{"formula": "PF3-precovered (1.9 nm⁻²), Al-terminated RuAl(100) with adsorbed Al(CH3)2Cl", "case": "1.07 nm² of surface per periodic cell", "xc": "rev-vdW-DF2", "remark": "an adsorbed state may be short-lived", "shortest bond between an Al atom of the adsorbate and an Al atom of the surface [Å]": 2.62, "shortest adsorbate-to-substrate Al–Ru bond distance [Å]": 2.62, "shortest adsorbate-to-substrate C–Al bond distance [Å]": 2.20, "shortest adsorbate-to-substrate Cl–Al bond distance [Å]": 2.33, "longest Al–C bond in the adsorbed species [Å]": 2.15, "d(Al–Cl) in the adsorbate [Å]": 2.37}
{"formula": "Al(CH3CH(CH2)CH3)(Me-amd) adsorbed on Al-terminated NiAl(100)", "case": "Me-amd: N,N'-dimethylacetamidinate", "xc": "rev-vdW-DF2", "shortest bond between an Al atom of the adsorbate and an Al atom of the surface [Å]": 2.59, "shortest adsorbate-to-substrate N–Al bond distance [Å]": 1.98, "shortest adsorbate-to-substrate C–Al bond distance [Å]": 2.12, "d(Al–C) in the adsorbate [Å]": 2.00, "longest carbon-carbon bond length in the adsorbate [Å]": 1.54, "d(Al–N) in the adsorbate [Å]": 2.03}
{"formula": "AlCl3 adsorbed on Al-terminated Ni2Al3(10-11)", "xc": "rev-vdW-DF2", "shortest bond between an Al atom of the adsorbate and an Al atom of the surface [Å]": 2.52, "shortest adsorbate-to-substrate Cl–Al bond distance [Å]": 2.38, "longest Al–Cl bond in the adsorbed species [Å]": 2.35}
{"formula": "AlH3(N(CH3)3) adsorbed on Al-terminated Al3Ti(110) precovered with 3.6 CH3CH(CH3)O per nm²", "case": "1.4 nm² of surface per periodic cell", "xc": "rev-vdW-DF2", "remark": "the layer rearranges into a higher form than its reference, and a lower one may exist", "shortest bond between an Al atom of the adsorbate and an Al atom of the surface [Å]": 2.58, "shortest adsorbate-to-substrate Al–Ti bond distance [Å]": 2.73, "shortest adsorbate-to-substrate H–Ti bond distance [Å]": 1.84, "shortest adsorbate-to-substrate H–Al bond distance [Å]": 1.77, "d(Al–N) in the adsorbate [Å]": 2.15, "d(C–N) in the adsorbate [Å]": 1.48}